t-phase HfO$_2$ (space group P42/nmc) with 6.25 cation% Sr and 6.25 cation% Mo, stress-free, one quasi-random Hf28Sr2Mo2O64 cell by r²SCAN+rVV10 (remark: the tetragonal cell is distorted, and is tetragonal only on average) → effective coordination number of Sr 7.8, mean Sr bond length 2.440 Å, effective coordination number of Hf 6.6, mean Hf bond length 2.136 Å, effective coordination number of Mo 4.2, mean Mo bond length 1.814 Å